{"formula": "bare TiN(100) against amorphous SiO2 terminated by 4.1 OH per nm²", "case": "initial uptake of MoCl5 after the inhibitor bis(dimethylamino)dimethylsilane (100 Pa; a layer with a one-molecule gap in each cell wherever it stays), precursor partial pressure 10 Pa", "xc": "transition-state theory on optB88-vdW//r2SCAN+rVV10 (no better than guessing on published processes)", "remark": "r2SCAN+rVV10 missed its lab check on sticking probabilities; first steps on ideal surfaces, not a film's selectivity; one patch of a glass that a learned potential made; the slab has a lower form; this approach missed its lab check on selectivity", "log10 of the uptake rate ratio, TiN(100) versus SiO2, 250 °C": 4.1}